Calculated properties

orthorhombic Te$_2$Br (ditellurium bromide) [Pnma, No. 62]
functional: r2SCAN+rVV10
Te–Te nearest-neighbor distance: 2.83 Å
Te–Br nearest-neighbor distance: 2.93 Å

monoclinic Ti$_4$Mo$_2$Au$_3$C$_3$ [C2/c, No. 15]
functional: r²SCAN
Mo–C nearest-neighbor distance: 2.04 Å
Ti–C nearest-neighbor distance: 2.09 Å
Ti–Au nearest-neighbor distance: 2.83 Å

monoclinic V$_4$Mo$_2$Ge$_3$C$_3$ [C2/c, No. 15]
functional: r²SCAN
V–C nearest-neighbor distance: 2.03 Å
Mo–C nearest-neighbor distance: 2.11 Å
V–Ge nearest-neighbor distance: 2.60 Å

tetragonal Y$_5$AuZn$_4$ [P4/mmm, No. 123]
functional: r²SCAN
Y–Zn nearest-neighbor distance: 3.06 Å
Y–Au nearest-neighbor distance: 3.09 Å

monoclinic NaPd(SO$_4$)$_2$ [C2/m, No. 12]
functional: r²SCAN
S–O nearest-neighbor distance: 1.44 Å
Pd–O nearest-neighbor distance: 2.04 Å
Na–O nearest-neighbor distance: 2.37 Å

trigonal RaCd$_2$Sb$_2$ [P-3m1, No. 164]
functional: r2SCAN+rVV10
Cd–Sb nearest-neighbor distance: 2.90 Å
Ra–Sb nearest-neighbor distance: 3.58 Å

orthorhombic BaSrZn$_5$ [Pnma, No. 62]
functional: r²SCAN
Zn–Zn nearest-neighbor distance: 2.50 Å
Sr–Zn nearest-neighbor distance: 3.30 Å
Ba–Zn nearest-neighbor distance: 3.41 Å

tetragonal GdCu$_4$Al$_8$ [I4/mmm, No. 139]
functional: r²SCAN
Cu–Al nearest-neighbor distance: 2.55 Å
Al–Al nearest-neighbor distance: 2.66 Å
Gd–Al nearest-neighbor distance: 3.05 Å

rhombohedral NaY$_2$PaS$_6$ [R3, No. 146]
functional: r2SCAN+rVV10
Pa–S nearest-neighbor distance: 2.65 Å
Y–S nearest-neighbor distance: 2.69 Å
Na–S nearest-neighbor distance: 2.79 Å

HfRuC [P-62m]
functional: r²SCAN
Ru–C nearest-neighbor distance: 2.22 Å
Hf–C nearest-neighbor distance: 2.50 Å

orthorhombic Mn$_2$TaO$_5$ [Cmcm, No. 63]
functional: r2SCAN+U
Ta–O nearest-neighbor distance: 1.88 Å
Mn–O nearest-neighbor distance: 1.96 Å

cubic TiVRhAl [F-43m, No. 216]
functional: r²SCAN
Ti–Rh nearest-neighbor distance: 2.66 Å
Ti–V nearest-neighbor distance: 2.66 Å
V–Al nearest-neighbor distance: 2.66 Å

triclinic C$_{16}$H$_{28}$N$_2$O$_5$ [P1, No. 1]
functional: r2SCAN+rVV10
H–O nearest-neighbor distance: 0.97 Å
C–H nearest-neighbor distance: 1.08 Å
C–O nearest-neighbor distance: 1.23 Å
C–N nearest-neighbor distance: 1.33 Å

orthorhombic VCr$_3$ [Immm, No. 71]
functional: r²SCAN
Cr–Cr nearest-neighbor distance: 2.55 Å
V–Cr nearest-neighbor distance: 2.55 Å

IrZn2Ge [P63/mmc]
functional: r²SCAN
Ir–Ge nearest-neighbor distance: 2.40 Å
Ir–Zn nearest-neighbor distance: 2.64 Å

monoclinic Na$_3$La$_2$NdTe$_6$ [C2/m, No. 12]
functional: r2SCAN+rVV10
Nd–Te nearest-neighbor distance: 3.18 Å
La–Te nearest-neighbor distance: 3.22 Å
Na–Te nearest-neighbor distance: 3.24 Å

Ba2PuOsO6 [Fm-3m]
functional: r²SCAN
Os–O nearest-neighbor distance: 1.98 Å
Pu–O nearest-neighbor distance: 2.25 Å
Ba–O nearest-neighbor distance: 2.99 Å

Ir3Zn [Imm2]
functional: r²SCAN
Ir–Zn nearest-neighbor distance: 2.63 Å
Ir–Ir nearest-neighbor distance: 2.66 Å

monoclinic Ti$_2$Pd$_3$ [C2/m, No. 12]
functional: r²SCAN
Ti–Pd nearest-neighbor distance: 2.65 Å

triclinic CsU$_2$O$_6$ [P-1, No. 2]
functional: r2SCAN+U
U–O nearest-neighbor distance: 1.93 Å
Cs–O nearest-neighbor distance: 3.08 Å

BaNiCuGe2 [I-4m2]
functional: r²SCAN
Cu–Ge nearest-neighbor distance: 2.38 Å
Ni–Ge nearest-neighbor distance: 2.38 Å
Ba–Ge nearest-neighbor distance: 3.48 Å

Y4PtSn8 [Pmm2]
functional: r²SCAN
Pt–Sn nearest-neighbor distance: 2.57 Å
Sn–Sn nearest-neighbor distance: 2.89 Å
Y–Sn nearest-neighbor distance: 3.14 Å
Y–Pt nearest-neighbor distance: 3.33 Å

tetragonal Hf$_3$MnPt$_{12}$ [P4/mmm, No. 123]
functional: r²SCAN
Hf–Pt nearest-neighbor distance: 2.78 Å
Mn–Pt nearest-neighbor distance: 2.79 Å
Pt–Pt nearest-neighbor distance: 2.79 Å

orthorhombic SrLa$_2$Te$_4$ [Cmcm, No. 63]
functional: r2SCAN+rVV10
La–Te nearest-neighbor distance: 3.13 Å
Sr–Te nearest-neighbor distance: 3.27 Å